[ωB97M-V/SMD//B3LYP-D4 with no outer waters] [In(H₃SiO₄)₂(H₂O)₅]⁺(aq), pentagonal bipyramidal, singlet, ligand bound by 2 O, protonated at O ×6; ligand, in any protonation state: silicate: In IAO atomic charge = 1.57 e, average charge of one H₃SiO₄ ligand from intrinsic atomic orbital analysis = -0.57 e, mean net charge per inner-sphere water molecule in the intrinsic atomic orbital basis = 0.11 e, IAO charge on the most positive H = 0.430 e